Computed values

Task: estimate the HSE06 result for Li2O4PTl (space group I-42m, No. 121) (-1.5% strain along the [100] axis, no transverse cell relaxation).
Answer: lowest q = 0 optical phonon frequency ν_opt (minus sign if imaginary) 44.97 cm^-1

Task: estimate the MACE-MPA-0 (machine-learned potential) result for InNSr (space group P4/nmm, No. 129).
Answer: E_f -0.47 eV per atom

Task: estimate the r2SCAN result for Heusler InMgPd2.
Answer: N(E) within ~0.2 eV of EF 0.358 states/eV per atom and Fermi-surface average of vF 10.14 10⁵ m/s

Task: estimate the PBEsol result for Li2SbSc (space group P4/mmm, No. 123).
Answer: E_f -0.56 eV per atom

Q: What does BEEF-vdW give for ordered Mg0.5Cd0.5Te (space group R3m, No. 160) (uniaxial strain ε = -2% along [0001])?
A: The mean atomic volume is 35.7 Å3/atom.

Task: estimate the r2SCAN result for AlTi2 (space group I4/mmm, No. 139).
Answer: unit-cell edge length a 3.175 Å, c lattice constant 9.869 Å, calculated density 4.098 g/cm^3 and average nearest-neighbor distance 2.783 Å

Q: What does r2SCAN give for MgCdSi2As4 (space group I-4) (+1.2% uniaxial strain along [110]) (remark: without LO-TO splitting)?
A: The highest phonon wavenumber at q = 0 (without LO–TO splitting) is 390 cm^-1.

Task: estimate the DD-RSH-CAM result for AsBiCa2Mg (space group Cmc21, No. 36).
Answer: calculated E_gap 1.20 eV